First-principles data

* m-HfO2, hafnium-site mercury, overall spin moment 1 μB when the defect charge is -1, 0 μB when it is -2: HISS (remark: the carrier changes its orbital on the way; the host also self-traps holes; from an extrapolated curve; such barriers missed their lab check, and real ones can be far lower) classical capture barrier from the configuration-coordinate curves (hole capture at charge -2) 0.18 eV